Task: estimate the PBEsol result for the (100) D023 MgAg₃ surface (6.1 Å film).
Answer: E_surf 1.11 J m⁻²

Task: estimate the MACE-MPA-0 (machine-learned potential) result for the (11-20) surface of CaPtAs (P-6m2) (4.2 Å film).
Answer: E_surf 0.76 J m⁻²

Q: What does optB86b-vdW give for the (101) tetragonal Mn₂NiAl₃ surface (P4/mmm, tetragonal) (8.0 Å film) (remark: doubtful: it includes the strain energy of another functional's geometry)?
A: The E_surf is 2.30 J m⁻².

Task: estimate the r²SCAN result for the (110) surface of YbCeSe3 (Cmcm) (3.8 Å film) (remark: doubtful: it includes the strain energy of another functional's geometry).
Answer: E_surf 0.62 J m⁻²

Q: What does vdW-DF-cx give for the (101̄0) hexagonal Hf₂RuAl₃ surface (P6₃/mmc, hexagonal) (9.0 Å film) (remark: doubtful: it includes the strain energy of another functional's geometry)?
A: The E_surf is 2.05 J m⁻².

Q: What does PBEsol give for the (11-20) surface of Th2N2S (P-3m1) (8.0 Å film)?
A: The E_surf is 1.32 J m⁻².

Task: estimate the PET-OMat-S (machine-learned potential) result for the (100) surface of NbRuNiAl (I-4m2) (6.0 Å film).
Answer: E_surf 2.15 J m⁻²

Task: estimate the HSE06 result for the (101̄0) hexagonal TiRhP surface (P6̄2m, hexagonal) (5.4 Å film) (remark: doubtful: it includes the strain energy of another functional's geometry).
Answer: E_surf 2.51 J m⁻²

Q: What does PET-OMat-S (machine-learned potential) give for the (112̄0) trigonal CoAu₂AgIn surface (P3m1, trigonal) (8.7 Å film) (remark: doubtful: the cells may differ in a second way, such as a distortion that only some of them made, so their differences needn't come from the stated change)?
A: The E_surf is 0.79 J m⁻².

Task: estimate the PET-OMAD-S (machine-learned potential) result for the (001) surface of AuSn2 (C2/c) (4.3 Å film).
Answer: E_surf 0.66 J m⁻²

Q: What does PET-OMat-S (machine-learned potential) give for the (100) tetragonal LaAg₂Si₂ surface (I4/mmm, tetragonal) (4.3 Å film)?
A: The E_surf is 1.15 J m⁻².

Q: What does PBEsol give for the (010) surface of CsAgSe4 (P212121) (8.9 Å film) (remark: doubtful: the cell's symmetry or starting geometry may have kept it from a lower structure)?
A: The E_surf is 0.30 J m⁻².

Task: estimate the PBEsol result for the (101) surface of ScTiP (P4/nmm) (13.1 Å film).
Answer: E_surf 2.29 J m⁻²

Q: What does PET-OMat-S (machine-learned potential) give for the (11-20) surface of ZrTiAs2 (R3m) (7.3 Å film)?
A: The E_surf is 1.29 J m⁻².

Q: What does optB86b-vdW give for the (110) monoclinic Li₈Pb₃ surface (C2/m, monoclinic) (12.1 Å film) (remark: doubtful: it includes the strain energy of another functional's geometry)?
A: The E_surf is 0.81 J m⁻².

Task: estimate the LDA (VWN) result for the (110) surface of KNa2Sb (Fm-3m) (5.4 Å film) (remark: doubtful: it includes the strain energy of another functional's geometry).
Answer: E_surf 0.33 J m⁻²

Q: What does HSE06 give for the (010) monoclinic BiSO₃F surface (P2₁/m, monoclinic) (14.2 Å film) (remark: doubtful: it includes the strain energy of another functional's geometry)?
A: The E_surf is 0.24 J m⁻².

Task: estimate the r²SCAN result for the (010) surface of Sr3RuC4 (C2/m) (7.5 Å film).
Answer: E_surf 1.09 J m⁻²

Task: estimate the BEEF-vdW result for the (100) orthorhombic AgInS₂ surface (Pmn2₁, orthorhombic) (6.2 Å film) (remark: doubtful: it includes the strain energy of another functional's geometry).
Answer: E_surf 0.33 J m⁻²

Task: estimate the SevenNet-l3i5 (machine-learned potential) result for the (010) monoclinic InBiS₂ surface (C2/m, monoclinic) (3.7 Å film).
Answer: E_surf 0.16 J m⁻²

Q: What does WC give for the (010) monoclinic RhCo₄Pt₃ surface (C2/m, monoclinic) (6.6 Å film) (remark: doubtful: it includes the strain energy of another functional's geometry)?
A: The E_surf is 2.68 J m⁻².

Q: What does PBEsol give for the (11-20) surface of MgZn3Te4 (P3m1) (10.8 Å film)?
A: The E_surf is 0.28 J m⁻².

Task: estimate the r2SCAN+rVV10 result for the (110) tetragonal CoPtCu surface (P4mm, tetragonal) (5.7 Å film) (remark: doubtful: it includes the strain energy of another functional's geometry).
Answer: E_surf 2.39 J m⁻²

Q: What does r2SCAN+SOC give for the (112̄0) rhombohedral Sc₄Pt₂AgZn surface (R3̄m, rhombohedral) (11.6 Å film) (remark: doubtful: it includes the strain energy of another functional's geometry)?
A: The E_surf is 1.28 J m⁻².

Q: What does HSE06 give for the (010) orthorhombic Cu₂SnTe₃ surface (Imm2, orthorhombic) (12.9 Å film) (remark: doubtful: it includes the strain energy of another functional's geometry)?
A: The E_surf is 0.23 J m⁻².

Q: What does r²SCAN give for the (112̄0) rhombohedral RbSbTe₂ surface (R3m, rhombohedral) (8.9 Å film) (remark: doubtful: it includes the strain energy of another functional's geometry)?
A: The E_surf is 0.19 J m⁻².

Q: What does MACE-MPA-0 (machine-learned potential) give for the (001) monoclinic W₄Mo₃ surface (C2/m, monoclinic) (15.6 Å film)?
A: The E_surf is 3.79 J m⁻².

Task: estimate the rev-vdW-DF2 result for the (112̄0) rhombohedral GaAl₂B₂As₅ surface (R3m, rhombohedral) (5.6 Å film) (remark: doubtful: it includes the strain energy of another functional's geometry).
Answer: E_surf 0.76 J m⁻²

Q: What does HISS give for the (100) tetragonal Y₄ScS₄ surface (I4/m, tetragonal) (8.4 Å film) (remark: doubtful: it includes the strain energy of another functional's geometry)?
A: The E_surf is 0.91 J m⁻².

Q: What does MACE-MPA-0 (machine-learned potential) give for the (001) surface of YNiAu (P21/c) (3.4 Å film)?
A: The E_surf is 1.28 J m⁻².

Task: estimate the PBEsol result for the (010) surface of YC (C2/m) (3.5 Å film).
Answer: E_surf 1.42 J m⁻²

Task: estimate the OFR2 result for the (110) tetragonal Hf₂VC₃ surface (I4/mmm, tetragonal) (9.0 Å film) (remark: doubtful: it includes the strain energy of another functional's geometry).
Answer: E_surf 1.49 J m⁻²